crystal & space group & case & method & remark & result \\
\hline
MAX-phase Ta₂GaC & - & T/K = 600 & DFT-r2SCAN & metallic, and in good metals electrons carry most of the heat; by r2SCAN, their part is 38 W/(m K) at 300 K; the lattice part leaves out scattering by electrons, so may be too high & lattice thermal conductivity along the a axis 10 W/m·K; phonon thermal conductivity along b 10 W/m·K; lattice thermal conductivity along [001] 6.9 W/m·K \\
tetragonal Ba₂MnSi₂O₇ & P-42₁m & T/K = 300 & r2SCAN+U & - & lattice thermal conductivity along the a axis 2.7 W/m·K; phonon thermal conductivity along b 2.7 W/m·K; lattice thermal conductivity along [001] 2.1 W/m·K \\
K2Mo2O7 & P-1 & at 300 K & DFT-r2SCAN & - & lattice thermal conductivity 0.92 W/m·K; κL (isotopically pure) 0.92 W/m·K; κph with boundary scattering for 100 nm grains 0.86 W/m·K; phononic thermal diffusivity 0.46 mm²/s; CV 1.99 MJ/(m³ K); heat-capacity-weighted mean anharmonic linewidth relative to frequency (%) 5.4 \\
rhombohedral MgMnSc₄S₈ & R3m & T/K = 600 & DFT-r2SCAN & - & lattice thermal conductivity 2.4 W/m·K; κL (isotopically pure) 2.4 W/m·K; κph with boundary scattering for 100 nm grains 1.7 W/m·K; phononic thermal diffusivity 1.3 mm²/s; CV 1.86 MJ/(m³ K); heat-capacity-weighted mean anharmonic linewidth relative to frequency (%) 4.1 \\